{"compound": "amorphous HfO2 with 6.7×10¹⁴ OH/cm²", "system": "reaction LaCp3 → La(C5H5)2* + C5H5* (LaCp3 = tris(cyclopentadienyl)lanthanum), 1.19 nm² periodic slab, gas held at 10 Pa", "method": "transition-state theory on optB88-vdW//r²SCAN+rVV10", "remark": "r2SCAN+rVV10 missed its lab check on sticking probabilities; one patch of a glass that a learned potential made; with estimated vibrations", "log k (base 10, k in s⁻¹) for the surface reaction from the adsorbed state at 250 °C": 6.0}
{"compound": "amorphous SiO2 with 4.1×10¹⁴ OH/cm²", "system": "reaction RuCpEt(CO)2 → Ru(C5H5)Et(CO)* + CO (RuCpEt(CO)2 = dicarbonyl(cyclopentadienyl)(ethyl)ruthenium) at a full inhibitor layer of bis(dimethylamino)dimethylsilane (bound by SiMe2(NMe2)2 + H* → SiC4H12N* + C2H7N; 2.1 per nm²), less one molecule per cell,, 1.45 nm² periodic slab, gas held at 10 Pa", "method": "transition-state theory on HSE06-D3(BJ)//r²SCAN+rVV10", "remark": "not checked against measurements; from a constrained structure, not a true saddle; one patch of a glass that a learned potential made; the reference layer relaxed to a lower form; the slab has a lower form; with estimated vibrations", "log k (base 10, k in s⁻¹) for the surface reaction from the adsorbed state at 250 °C": -11.8}